Ga$_2$O$_3$ in the amorphous state, Ga atom (bonded to 4 O; 2.89 Å from the defect) at interstitial H (charge -1; as H on metal; nearest metals Ga at 1.6 Å, Ga at 2.0 Å, Ga at 2.7 Å, Ga at 2.9 Å and Ga at 2.9 Å); DFT-r2SCAN (remark: not checked against measurements; a learned potential made the glass; usually not the lowest form at this charge; without the cell's charged background, about 0.2 eV higher per unit of positive charge; with the core hole its sign may differ); initial-state Ga 1s core-level binding energy shift relative to the Ga average in the defect-free film 0.02 eV; initial-state gallium 1s core-electron binding energy minus that of the same atom without the defect -0.06 eV
C (Fd-3m), interstitial Li, neutral, 1 unpaired electron; DFT-r2SCAN; on-site force constant of Li along the softest direction 22.5 eV/Å²; on-site force constant of Li along the intermediate principal axis 23.4 eV/Å²; maximum principal value of the onsite force-constant tensor Φ$_{ii}$ of the lithium atom 34.4 eV/Å²
GaAlSb2 (P-4m2), interstitial Ta, an ordered alloy; DD-RSH-CAM; nearest-neighbour Ta–Ga distance, charge state +2 2.77 Å; nearest-neighbour Ta–Ga distance, charge state +1 2.66 Å; nearest-neighbour Ta–Ga distance, charge state 0 2.62 Å
α-Al2O3 (R-3c), Hf on Al's site next to interstitial O, in its lowest form at each charge; DD-r²SCAN (remark: the supercell may bias an open shell's anisotropy; not checked against measurements); dΔE_f/dε for (001) in-plane biaxial strain (positive in tension), q = +2, ε$_F$ = 0 at the VBM -438 meV/%; lowest slope of formation energy vs. tensile strain among defect orientations, uniaxial stress along [100], charge +2, Fermi level at the valence band maximum -187 meV/%; formation energy change per unit tensile strain under [100] uniaxial stress, highest value over orientations, q = +2, E$_F$ at the valence band maximum -136 meV/%
amorphous oxide with a metal composition of In:Ga:Zn = 2:1:2, O atom (bonded to 1 In, 1 Ga and 2 Zn at 1.98 to 2.13 Å), sample 6, generated by quenching, no defect introduced; DFT-r2SCAN (remark: such values missed their lab check; a learned potential made the glass); C_Q(¹⁷O) -2.35 MHz; quadrupolar asymmetry 0.67
Si$_{0.5}$Ge$_{0.5}$(100)-(2×1) surface, each dimer atom capped by one Cl, etch step Cl(g) → Cl (on the site's own Si), with the surface's Ge-Si parted (the first reaction of Cl• near the Si-Si back bond of (*Ge)(*Si)SiCl2; once the site has reacted with 1 Cl2), surface unit cell of 1.22 nm²; r²SCAN+rVV10 (remark: not checked against measurements; includes the strain of a crowded layer; one random arrangement of the alloy; without the halogen atom's spin-orbit coupling); adsorption energy of the unreacted molecule (negative = exothermic) -0.36 eV; reaction energy referenced to the separated reactants -2.43 eV
antipolar Pbca HfO$_2$:Y (Y on 6.25% of cation sites, compensating O vacancies on 1.56% of O sites), adjacent cation planes normal to c of the polar phase filled with dopant in turn, Hf$_{30}$Y$_2$O$_{63}$ supercell, zero stress; HSE06 on r²SCAN+rVV10 geometries (remark: not checked against measurements); E$_{HOMO}$ − E$_{HOMO}$(polar Pca2_1 phase), anion-aligned -0.11 eV; E$_{CBM}$ − E$_{CBM}$(polar Pca21 phase), aligned at the anions 0.06 eV
dimerized Si(100)-(2×1) with one terminal Si-H bond per dimer atom, etch step (*Si)2(*SiH)Si• + NF3(g) → (*Si)2(*SiH)SiF + NF2(g) (the dangling bond taking F from NF3), 1.18 nm² supercell; transition-state theory on HSE06-D3(BJ)//r²SCAN+rVV10 (remark: this method missed its lab check on barriers; semilocal DFT tends to lower or remove radicals' barriers); common logarithm of the rate in s⁻¹ per empty site for crossing the barrier from the gas at 1 Torr and 25 °C 0.0; common logarithm of the rate in s⁻¹ per empty site for crossing the barrier from the gas at 1 Torr and 250 °C 1.4; common logarithm of the rate in s⁻¹ per empty site for crossing the barrier from the gas at 1 Torr and 600 °C 2.3; log10 of the forward rate constant (s⁻¹) at 25 °C, starting from the adsorbed reactant 8.8
VSi2 (P6222), interstitial B next to a vacancy of V, in a hole beside the vacant site; RPBE (remark: not checked against measurements); formation energy relative to that of off-center B on V's site -0.80 eV; formation energy relative to the most stable B site in the extreme V-rich limit, where a native defect has zero formation energy 3.63 eV; formation energy relative to the most stable B site in the extreme Si-rich limit, where a native defect has zero formation energy 0.00 eV; E$_f$ − E$_f$,min for B sites at mid-range chemical potentials 1.21 eV
Si$_3$N$_4$/Al$_{0.25}$Ga$_{0.75}$N (polar faces), N atom (bonded to 2 Al at 1.84 to 1.94 Å and 2 Ga at 1.90 to 1.91 Å; 4.6 Å from the defect's centre; 1.3 Å into the Al0.25Ga0.75N from the interface at the N face (000-1) of Al0.25Ga0.75N) at an N vacancy (charge +3; 5.8 Å into the Al0.25Ga0.75N from the interface at the N face (000-1) of Al0.25Ga0.75N) in a stack; PBEsol ΔSCF on HSE06 geometries (remark: atoms' shifts narrowly missed their lab check; one small model of the interface); ΔBE (N 1s, same atom, with defect minus without) 1.76 eV; ΔE$_B$^initial(N 1s) vs. the same atom without the defect 1.62 eV; final-state relaxation contribution to the N 1s BE shift vs. the same atom with no defect 0.14 eV
the reaction Si3H8* → SiH3SiH2* + SiH3* on Co/Si-terminated CoSi(100) precovered with 1.9 (Cp) per nm², 1.56 nm² cell; r²SCAN+rVV10//rev-vdW-DF2 (remark: the same calculation in rev-vdW-DF2 missed its lab check on clean surfaces' barriers; the slab's lower magnetic state isn't used; the clean surface's cell may differ in width); TS energy shift, covered minus clean surface, gas-referenced 0.40 eV
clean β2(2×4) reconstruction of GaAs(001), neutral Si atom on As's site, surface cell area 2.55 nm²; r²SCAN+rVV10 (remark: a carrier lies partly on the slab's underside); ⟨d(Si–host)⟩ for the bonds of Si in the top atomic layer 2.40 Å; mean length of the Si atom's bonds to the host (in the third atomic layer (a fourfold site)) 2.41 Å; mean length of the Si atom's bonds to the host (in the third atomic layer (a threefold site next to one anion)) 2.41 Å; d̄_Si-host, fifth atomic layer 2.40 Å; mean length of the Si atom's bonds to the host (in the seventh atomic layer) 2.37 Å
amorphous oxide with a metal composition of In:Ga:Zn = 4:2:3, Zn atom (bonded to 5 O; to 4 O without the defect; 3.23 Å from the defect) at an O vacancy holding one H (charge -1; as H on metal; the missing O was bonded to 1 In, 1 Ga and 2 Zn; nearest metals Zn at 1.6 Å, Ga at 1.7 Å, Zn at 2.0 Å, In at 2.6 Å and Zn at 3.2 Å); HSE06 on r²SCAN geometries (remark: such values missed their lab check; a learned potential made the glass; it may ionize in a larger cell; metals trap two of the electrons, and in HSE06 such forms are almost never as stable as charge +1); QCC C_Q for Zn-67 37.6 MHz
amorphous oxide with a metal composition of In:Ga:Zn = 2:3:1, Ga atom (with a share of the trapped electrons; neighbours O at 1.84, 1.92 and 1.93 Å; nearest metal In at 2.75 Å; 1.98 Å from the defect) at an O vacancy (charge 0; the missing O was bonded to 1 In, 1 Ga and 1 Zn; nearest metals In at 1.8 Å, Ga at 2.0 Å, Zn at 2.2 Å, In at 3.3 Å and In at 3.5 Å); DFT-r2SCAN (remark: not checked against measurements; a learned potential made the glass; includes a lasting rearrangement of the glass; with the core hole its sign may differ); initial-state Ga 1s core-level binding energy shift relative to the Ga average in the defect-free film 0.34 eV; initial-state gallium 1s core-electron binding energy minus that of the same atom without the defect 0.00 eV
hexagonal GaN, defect pair of N-site S and a F interstitial, charge 0, Cs symmetry, local vibrational mode: the 3rd highest of 7, mostly of atoms other than the defect's F, in a phonon gap; DFT-r2SCAN (remark: its lab check passed, but had no case like this); ν$_{harm}$ 524 1/cm
amorphous In-Zn mixed oxide with a molar In-to-Zn ratio of 5:1, Zn atom (bonded to 4 O at 1.94 to 2.05 Å), sample 6, generated by quenching, no defect introduced; HSE06 on r²SCAN geometries (remark: such values missed their lab check; a learned potential made the glass); QCC C_Q for Zn-67 -21.6 MHz
fluorinated ($\bar{1}$11) surface of monoclinic ZrO$_2$ with 18.0 F atoms per nm², reaction Zr(DME)* + 4 F* → Zr vacancy + ZrF4(DME)(g) (DME = 1,2-dimethoxyethane) at a top Zr atom (originally bonded to 6 F; already out on the surface, 6.4 Å from its lattice site), rebuilt surface, 1.33 nm² simulation cell; RPBE//r²SCAN+rVV10 (remark: not checked against measurements; includes a rearrangement of the surface; the surface has many rebuilt forms, and lower ones may exist; the surface is metastable, as it has a lower form); ΔE$_{des}$ of the etch product 0.27 eV
amorphous In-Ga-Zn oxide (In:Ga:Zn = 3:2:1), O atom (bonded to 2 In and 1 Ga; 3.08 Å from the defect) at an O vacancy holding one H (charge -1; as H on metal; the missing O was bonded to 4 In; nearest metals In at 1.9 Å, In at 2.1 Å, In at 2.4 Å, In at 2.9 Å and Ga at 3.5 Å); LAK on r²SCAN geometries (remark: such values missed their lab check; a learned potential made the glass; it may ionize in a larger cell; metals trap two of the electrons, and in HSE06 such forms are almost never as stable as charge +1); C_Q(¹⁷O) 4.53 MHz
titanium aluminum nitride Ti$_2$AlN (P6$_3$/mmc, no. 194), Al-site In; DFT-r2SCAN; partial charge on indium from Bader analysis -1.18 e; In site moment, m(In) 0 Bohr magnetons; trace of the relaxation volume tensor 5.0 Å³; shortest In-Ti interatomic distance 2.86 Å; shortest In-Al interatomic distance 3.03 Å
fluorite CaF$_2$, Ca-site Rh; r²SCAN with HSE06 band edges (remark: less sure for a partly filled d or f shell; a charge may not be stable; an unsure finite-size correction; the host's gap may be too narrow); charge-state transition level (5-/3-) referenced to the VBM 9.39 eV; charge-state transition level (5-/3-) under the CBM 0.06 eV
tetragonal P42/nmc ZrO$_2$ with Ba and Mo substituting 3.12% and 3.12% of the cations, respectively, fully relaxed, single Zr$_{30}$BaMoO$_{64}$ SQS; DFT-PBEsol (remark: the same calculation in r2SCAN+rVV10 missed its lab check); orientationally averaged static dielectric constant, clamped cell 45.4; lowest principal static κ at fixed strain 22.5; intermediate principal value of the clamped static dielectric tensor 51.9; greatest principal value of the static relative permittivity tensor at zero strain change 61.8
the reaction Al(CH3)2(Cp)* → Al(CH3)2* + (Cp)* on Al-terminated θ-CuAl2(001); harmonic transition-state theory on rev-vdW-DF2 (remark: this method missed its lab check on barriers; an adsorbate's ring lies on the surface, and has nearly left its metal; DFT didn't follow the whole path); log10 k$_f$(200 °C) in s⁻¹ 11.1; log10 k$_f$(300 °C) in s⁻¹ 11.4; log10 k$_f$(400 °C) in s⁻¹ 11.6
amorphous In-Ga mixed oxide with a molar In-to-Ga ratio of 1:1, H atom (of a hydroxyl; nearest O at 0.989 and 2.60 Å; its O has Ga at 1.91 Å (which has 5 O), Ga at 1.99 Å (5 O)) at interstitial H (charge -1; as a hydroxyl; nearest metals In at 2.4 Å, Ga at 2.4 Å, Ga at 2.5 Å, Ga at 2.8 Å and Ga at 3.1 Å); LAK on r²SCAN geometries (remark: such values missed their lab check, which had only other elements; a learned potential made the glass; it may ionize in a larger cell; metals trap two of the electrons, and in HSE06 such forms are almost never as stable as charge +1); nuclear quadrupole coupling constant C_Q of ²H 0.237 MHz; quadrupolar asymmetry 0.02
Ir (Fm$\bar{3}$m, no. 225), fluorine atoms randomly occupying iridium lattice sites, N$_{defects}$/N$_{sites}$ = 2.9/100; DFT-PBEsol (remark: many defects may have changed form on relaxing; not fully relaxed); RMS atomic displacement from lattice sites 0.10 Å; largest principal strain against the perfect crystal at equal volume, in any cell, uncertain by up to 2 points 0.1 %
oxo-transfer reaction Co(CH$_2$CHCH$_2$)(CO)$_2$ + N$_2$O → CoO(CH$_2$CHCH$_2$)(CO)$_2$ + N$_2$ in the gas phase; r²SCAN-D4//ωB97X-D3(BJ) (remark: the same calculation in ωB97M-V missed its lab check on activation energies; a far lower saddle may exist); enthalpy of activation at 298 K (triplet pathway, from separated reactants) 114.5 kJ/mol
near-interface Sn_Zn in an a-Al$_2$O$_3$/a-InGaZn$_4$O$_7$ stack, within a-InGaZn$_4$O$_7$, 1.4 Å beyond interface 2, first shell of 4 O; DFT-r2SCAN (remark: one site in one model; the glass itself may hold the carrier; includes a wider rearrangement of the stack; not converged with the cell's size; the same calculation in HSE06 missed its lab check); (+2/0) charge transition level above the a-InGaZn$_4$O$_7$ VBM 1.22 eV
amorphous In-Zn mixed oxide with a molar In-to-Zn ratio of 2:1, O atom (bonded to 3 In and 1 Zn; 3.92 Å from the defect) at interstitial H (charge -1; as H on metal; nearest metals In at 1.8 Å, In at 1.9 Å, Zn at 2.6 Å, In at 3.2 Å and Zn at 3.5 Å); DFT-r2SCAN (remark: not checked against measurements; a learned potential made the glass; usually not the lowest form at this charge; without the cell's charged background, about 0.2 eV higher per unit of positive charge; with the core hole its sign may differ); initial-state O 1s core-level binding energy shift relative to the O average in the defect-free film 0.24 eV; initial-state oxygen 1s core-electron binding energy minus that of the same atom without the defect -0.21 eV
3C-SiC (F-43m), B on C's site next to O on C's site, 3C polytype, charge +1, Cs symmetry, local vibrational mode: the only one, mainly a stretch of Si-B; PBEsol at r²SCAN's lattice (remark: may lie within the host's longitudinal optical band); ν$_{harm}$ 948 1/cm
zinc-blende CdTe, Cd-site Tc, overall spin moment 4 μB when the defect charge is +1, 5 μB when it is 0; DFT-HSE06 (remark: the spin is unsure); charge-state transition level (0/1+) referenced to the VBM 0.19 eV; charge-state transition level (0/1+) under the CBM 1.33 eV
tetragonal PbTiO$_3$ (P4mm, no. 99), Ti-site Cd; r²SCAN with HSE06 band edges (remark: a further charge may be stable); highest stable charge q 0.00 e; lowest stable charge state -2 e
porous methylated silica glass (SiCOH) containing two CH3 groups per three Si (modeled by Si$_{27}$C$_{18}$O$_{45}$H$_{54}$), reaction Si-O + CH3OH → Si-OCH3 + H-O of one molecule with one Si-O bond, at a typical Si–O–Si linkage of 150°, breaking bond 1.62 Å, target Si bonded to 3 O and 1 C, leaving O to 2 Si; transition-state theory on r²SCAN+rVV10 (remark: not checked against measurements; the glass is a bond-switching model; no tunnelling or back reaction); lg A at 900 °C (prefactor A in s⁻¹, incl. ZPVE contribution) 11.7
near-interface Zn_Hf in an a-HfO$_2$/a-In$_3$GaZn$_2$O$_8$ stack, within a-HfO$_2$, 5.4 Å beyond interface 1, first shell of 6 O; DFT-r2SCAN (remark: one site in one model; a metastable level in HSE06; the same calculation in HSE06 missed its lab check); (-1/-2) charge transition level above the a-In$_3$GaZn$_2$O$_8$ VBM 0.20 eV